First-principles data

O vacancy with added H and F near the interface of monoclinic HfO2(001) on amorphous SiO2, distance to interface 1 = 0.7 Å, in m-HfO$_{2}$ by TASK (remark: one site in one model; the same calculation in HSE06 missed its lab check) -> CTL (+2/0) relative to the m-HfO$_{2}$ VBM 2.92 eV